Computed values

rhombohedral Zn$_{15}$SiSe$_{6}$S$_{10}$ in #160 was studied in r2SCAN+rVV10, where its volumetric mass density equals 4.51 g/cm^3, its energy relative to the most stable decomposition products equals 81 meV atom⁻¹ and its atomization energy per atom equals 3.22 eV atom⁻¹. tetragonal Ni$_{4}$In$_{2}$N in #141 was studied in r2SCAN, where its volumetric mass density equals 9.09 g/cm^3, its energy relative to the most stable decomposition products equals 70 meV atom⁻¹, its atomization energy per atom equals 4.12 eV atom⁻¹ and its total DOS at the Fermi energy equals 0.32 per eV per atom. Within r2SCAN+rVV10, rhombohedral Sr$_{3}$Zn$_{2}$As$_{2}$Se$_{2}$ in #166 is found to have a volumetric mass density of 5.05 g/cm^3, an energy relative to the most stable decomposition products of 12 meV atom⁻¹ and an atomization energy per atom of 3.80 eV atom⁻¹. TaIrGe in F-43m was studied in r2SCAN, where its volumetric mass density equals 13.82 g/cm^3, its energy relative to the most stable decomposition products equals -194 meV atom⁻¹ and its atomization energy per atom equals 6.99 eV atom⁻¹. SmThGe2 in I41/amd was studied in r2SCAN, where its volumetric mass density equals 8.26 g/cm^3, its energy relative to the most stable decomposition products equals 30 meV atom⁻¹ and its total DOS at the Fermi energy equals 0.48 per eV per atom. tetragonal Na$_{8}$GdGa$_{5}$Ge$_{6}$O$_{24}$(BH$_{4}$)$_{2}$ in #81 was studied in r2SCAN, where its volumetric mass density equals 3.31 g/cm^3, its energy relative to the most stable decomposition products equals 107 meV atom⁻¹ and its atomization energy per atom equals 4.47 eV atom⁻¹. Within revTPSS, tetragonal Ta$_{2}$W$_{2}$Pt in #129 is found to have a volumetric mass density of 18.84 g/cm^3 and a total DOS at the Fermi energy of 0.46 per eV per atom. Within r2SCAN+rVV10, trigonal Ag$_{2}$Pt$_{3}$TiSe$_{6}$ in #164 is found to have a volumetric mass density of 9.08 g/cm^3, an energy relative to the most stable decomposition products of 24 meV atom⁻¹ and an atomization energy per atom of 4.37 eV atom⁻¹. tetragonal GeWO$_{5}$ in #85 was studied in r2SCAN+U+rVV10, where its volumetric mass density equals 6.72 g/cm^3 and its energy relative to the most stable decomposition products equals 55 meV atom⁻¹. Within HSE06, monoclinic Sr$_{11}$HgZn$_{24}$O$_{36}$ in #10 is found to have a volumetric mass density of 6.17 g/cm^3. Within r2SCAN+rVV10, trigonal RbY$_{2}$AsTe$_{2}$ in #164 is found to have a volumetric mass density of 5.13 g/cm^3, an energy relative to the most stable decomposition products of 36 meV atom⁻¹ and an atomization energy per atom of 4.61 eV atom⁻¹. Within r2SCAN+rVV10, tetragonal Y$_{3}$Nb$_{6}$C$_{4}$Te$_{3}$ in #123 (non-spin-polarized) is found to have a volumetric mass density of 6.92 g/cm^3, an atomization energy per atom of 6.54 eV atom⁻¹ and a total DOS at the Fermi energy of 0.457 per eV per atom. Within r2SCAN, GeSi7 in P-43m is found to have a volumetric mass density of 2.74 g/cm^3, an energy relative to the most stable decomposition products of 4 meV atom⁻¹ and an atomization energy per atom of 4.57 eV atom⁻¹. rhombohedral Hf$_{3}$N$_{4}$ in #166 was studied in r2SCAN, where its volumetric mass density equals 11.70 g/cm^3 and its atomization energy per atom equals 7.26 eV atom⁻¹. Experiment gives Hf3N4 (cubic (c-Hf3N4), I-43d) a density of 13.06 g/cm³. tetragonal CsBaCa$_{2}$Sb$_{2}$ in #129 was studied in r2SCAN+rVV10, where its volumetric mass density equals 4.14 g/cm^3, its energy relative to the most stable decomposition products equals 80 meV atom⁻¹, its atomization energy per atom equals 3.18 eV atom⁻¹ and its total DOS at the Fermi energy equals 0.43 per eV per atom. Within r2SCAN, trigonal ScNi$_{2}$P$_{2}$ in #164 is found to have a volumetric mass density of 5.20 g/cm^3, an energy relative to the most stable decomposition products of 36 meV atom⁻¹, an atomization energy per atom of 5.00 eV atom⁻¹ and a total DOS at the Fermi energy of 0.83 per eV per atom. TaNb2Ga2C2 in P-3m1 was studied in r2SCAN, where its volumetric mass density equals 8.79 g/cm^3, its energy relative to the most stable decomposition products equals 28 meV atom⁻¹, its atomization energy per atom equals 6.51 eV atom⁻¹ and its total DOS at the Fermi energy equals 0.35 per eV per atom. Within r2SCAN, Sr3PtTi2O9 in C2/m is found to have a volumetric mass density of 6.42 g/cm^3, an energy relative to the most stable decomposition products of -3 meV atom⁻¹ and an atomization energy per atom of 5.95 eV atom⁻¹. Within r2SCAN, orthorhombic KSnIBr$_{2}$ in #62 is found to have a volumetric mass density of 3.88 g/cm^3, an energy relative to the most stable decomposition products of 15 meV atom⁻¹ and an atomization energy per atom of 2.80 eV atom⁻¹. trigonal MnFeSi in #156 was studied in r2SCAN, where its volumetric mass density equals 7.22 g/cm^3, its energy relative to the most stable decomposition products equals 135 meV atom⁻¹, its atomization energy per atom equals 4.40 eV atom⁻¹ and its total DOS at the Fermi energy equals 0.32 per eV per atom. Within r2SCAN, Ag3CrF6 in R-3 is found to have a volumetric mass density of 5.90 g/cm^3 and an atomization energy per atom of 3.70 eV atom⁻¹. Within r2SCAN, Mg3V7C8 in I4/m is found to have a volumetric mass density of 4.56 g/cm^3, an energy relative to the most stable decomposition products of 123 meV atom⁻¹, an atomization energy per atom of 5.83 eV atom⁻¹ and a total DOS at the Fermi energy of 0.41 per eV per atom. Within r2SCAN+rVV10, MgBe4Se2S3 in Cmc21 is found to have a volumetric mass density of 3.09 g/cm^3, an energy relative to the most stable decomposition products of 65 meV atom⁻¹ and an atomization energy per atom of 4.36 eV atom⁻¹. CaSc7In8HTe16 in P1 (no spin) was studied in r2SCAN+rVV10, where its volumetric mass density equals 5.77 g/cm^3, its atomization energy per atom equals 3.83 eV atom⁻¹ and its total DOS at the Fermi energy equals 0.171 per eV per atom. Within r2SCAN+rVV10, Mg2TeS in Pna21 is found to have a volumetric mass density of 3.16 g/cm^3, an energy relative to the most stable decomposition products of 45 meV atom⁻¹ and an atomization energy per atom of 3.61 eV atom⁻¹. Within r2SCAN+rVV10, monoclinic V$_{2}$O$_{5}$ in #12 is found to have a volumetric mass density of 3.50 g/cm^3, an energy relative to the most stable decomposition products of 8 meV atom⁻¹ and an atomization energy per atom of 5.94 eV atom⁻¹. Experimentally, V2O5 (Pmmn) has a density of 3370 kg/m³ (298 K) and a cohesive energy of 5.56 eV per atom. Within r2SCAN, double perovskite Sr$_{2}$DySbO$_{6}$ is found to have a volumetric mass density of 6.56 g/cm^3 and an energy relative to the most stable decomposition products of -72 meV atom⁻¹. Experiment gives Sr2DySbO6 (tetragonal) a density of 6.64 g/cm³. ScSnS2Br in Pnma was studied in r2SCAN+rVV10, where its volumetric mass density equals 4.17 g/cm^3, its energy relative to the most stable decomposition products equals 42 meV atom⁻¹ and its atomization energy per atom equals 4.49 eV atom⁻¹. triclinic Li$_{2}$Ca$_{9}$PbNi$_{4}$Si$_{8}$O$_{32}$ in #1 was studied in r2SCAN, where its volumetric mass density equals 3.72 g/cm^3, its energy relative to the most stable decomposition products equals 42 meV atom⁻¹ and its atomization energy per atom equals 5.84 eV atom⁻¹. Within r2SCAN, Sc3Zr6C8 in R3 is found to have a volumetric mass density of 5.46 g/cm^3, an energy relative to the most stable decomposition products of 33 meV atom⁻¹, an atomization energy per atom of 7.16 eV atom⁻¹ and a total DOS at the Fermi energy of 0.13 per eV per atom. trigonal Ti$_{3}$Ag$_{2}$Al$_{4}$ in #164 was studied in r2SCAN, where its volumetric mass density equals 5.27 g/cm^3, its energy relative to the most stable decomposition products equals 99 meV atom⁻¹, its atomization energy per atom equals 4.05 eV atom⁻¹ and its total DOS at the Fermi energy equals 0.59 per eV per atom. Within r2SCAN, hexagonal ErPt$_{2}$Ga in #194 is found to have a volumetric mass density of 14.28 g/cm^3, an energy relative to the most stable decomposition products of 7 meV atom⁻¹ and a total DOS at the Fermi energy of 0.49 per eV per atom.